DFT results

formula & case & functional & remark & theoretical forbidden energy gap of the dopant-free host [eV] \\
\hline
S-doped GaN (P63mc, 6.25% of N sites substituted, 2.7×10²¹ cm⁻³) & periodic array of neutral dopants, at the undoped r2SCAN lattice, no spin-orbit coupling & HSE06 on r2SCAN geometries & not checked against measurements & 3.199 \\